DFT results

DFT-r2SCAN run on Ag at the Σ5 symmetric tilt grain boundary with [001] tilt axis and (210) GB plane in bcc W, substitutional at the most open W site, one solute per 0.90 nm² (remark: this method missed its lab check) finished: E_seg relative to a substitutional site in bulk W (negative if bound) = -1.49 eV